Formula & Case & Theory & Remark & Result \\
\hline
a-InGaZnO$_{4}$ model prepared by cooling at 3 K/ps & O atom (of a hydroxyl; neighbours Zn at 2.02 Å (which has 4 O), In at 2.17 Å (5 O), In at 2.32 Å (5 O); H at 0.990 Å; 0.99 Å from the defect) at interstitial H (charge -1; as a hydroxyl; nearest metals In at 2.5 Å, Zn at 2.6 Å, In at 2.6 Å, Ga at 2.8 Å and Zn at 2.8 Å) & r2SCAN & such values missed their lab check; a learned potential made the glass; it may ionize in a larger cell; metals trap two of the electrons, and in HSE06 such forms are almost never as stable as charge +1 & quadrupole coupling C_Q of ¹⁷O -4.68 MHz; field-gradient asymmetry η 0.27 \\
dissociative attachment process e + RuI(CO) → I + Ru(CO)⁻ in the gas phase & - & CCSD(T)//ωB97X-D3(BJ) & not checked against measurements; includes a large, rough spin-orbit shift; a ground state's spin is unsure; spin-contaminated & thermochemical threshold energy at 0 K 1.17 eV \\